Computed values

crystal  space group  system  method  remark  substitution energy [eV]
Ca<sub>2</sub>Au<sub>3</sub>Bi  P6/mmm  scandium dopant on a calcium site (Sc<sub>Ca</sub>) (next to 12 Au and 2 Ca), 1 in 12  r²SCAN  -  0.29
Ag<sub>2</sub>CuSnS<sub>4</sub>  I-4  bismuth dopant on a tin site (Bi<sub>Sn</sub>), 1 in 4  r²SCAN+D3(BJ)-ATM  -  1.14
stannite-type Cu<sub>2</sub>HgSnS<sub>4</sub>  -  titanium dopant on a tin site (Ti<sub>Sn</sub>), 1 in 4  r²SCAN  -  -2.64
Fe<sub>5</sub>CoGe<sub>6</sub>  P2/m  tin dopant on a germanium site (Sn<sub>Ge</sub>) (next to 2 Co and 4 Fe), 1 in 12  GGA-PBEsol  -  0.62
rhombohedral BTO  -  platinum dopant on a titanium site (Pt<sub>Ti</sub>), 1 in 9  MS1  doubtful: it includes the strain energy of another functional's geometry  8.18
Ta<sub>2</sub>W<sub>3</sub>Mo<sub>4</sub>  P-3m1  vanadium dopant on a molybdenum site (next to 1 Mo, 3 Ta and 4 W), 1 in 16  r²SCAN  -  -0.05
CsCaAt<sub>3</sub>  P6<sub>3</sub>/mmc  rubidium dopant on a cesium site (Rb<sub>Cs</sub>), 1 in 6  r²SCAN+rVV10  doubtful: it includes the strain energy of another functional's geometry  0.39
ordered Sb<sub>2</sub>Se<sub>0.5</sub>Te<sub>2.5</sub>  Cm  bromine dopant on a tellurium site (Br<sub>Te</sub>) (site 3 of 5), 1 in 15  LDA  doubtful: it includes the strain energy of another functional's geometry  -0.78
Mg2Sc3Pd3  P63/mcm  Ti substituting for Sc, 1 in 12  GGA-PBEsol  -  0.85
Ta2Mo2CN  P-3m1  O substituting for C, 1 in 4  r²SCAN  -  -0.86
Ir7Cu  Fm-3m  Li substituting for Cu, 1 in 4  r²SCAN  -  -1.29
Cu<sub>4</sub>GaP<sub>10</sub>  R3m  lithium dopant on a copper site (Li<sub>Cu</sub>) (6-fold site), 1 in 8  r²SCAN+rVV10  doubtful: it includes the strain energy of another functional's geometry  -0.53
Rh<sub>4</sub>CuZnGa<sub>2</sub>  P4/mmm  platinum dopant on a copper site (Pt<sub>Cu</sub>), 1 in 4  optB86b-vdW  doubtful: it includes the strain energy of another functional's geometry  0.56
YCu<sub>2</sub>Zn<sub>3</sub>  P6/mmm  platinum dopant on a copper site (Pt<sub>Cu</sub>), 1 in 12  r²SCAN+SOC  doubtful: it includes the strain energy of another functional's geometry  -1.34
copper indium telluride  I-42d  cobalt dopant on a copper site (Co<sub>Cu</sub>), 1 in 8  HSE  doubtful: it includes the strain energy of another functional's geometry  0.45
CaInGe  P6<sub>3</sub>/mmc  titanium dopant on a calcium site (Ti<sub>Ca</sub>) (next to 6 Ge), 1 in 12  HSE  doubtful: it includes the strain energy of another functional's geometry  2.91
HfWRuC  P-6m2  Mo substituting for W, 1 in 8  OFR2  doubtful: it includes the strain energy of another functional's geometry  -0.04
pyrite-type palladium diselenide  -  niobium dopant on a palladium site (Nb<sub>Pd</sub>), 1 in 8  HSE  doubtful: it includes the strain energy of another functional's geometry  -0.76
Ta<sub>2</sub>CrRu  Fm-3m  copper dopant on a ruthenium site (Cu<sub>Ru</sub>), 1 in 8  r²SCAN  -  1.62
MgGd<sub>3</sub>O  R-3m  lithium dopant on a magnesium site (Li<sub>Mg</sub>), 1 in 6  MACE-MPA-0 (machine-learned potential)  -  0.68
Co<sub>2</sub>NiAg  I4/mmm  iridium dopant on a cobalt site (Ir<sub>Co</sub>), 1 in 18  PET-OMat-S (machine-learned potential)  -  0.05
Cs2CaCd2O4  C2/m  N substituting for O (6-fold site), 1 in 12  BEEF-vdW  doubtful: it includes the strain energy of another functional's geometry  4.78
Ge<sub>2</sub>Sb<sub>4</sub>Se<sub>3</sub>Te<sub>5</sub>  Cm  bismuth dopant on a tellurium site (Bi<sub>Te</sub>) (site 5 of 5), 1 in 15  TPSS  doubtful: it includes the strain energy of another functional's geometry  0.48
Ni<sub>7</sub>GaAs<sub>2</sub>  I4/mmm  phosphorus dopant on an arsenic site (P<sub>As</sub>), 1 in 10  HSE  -  -0.83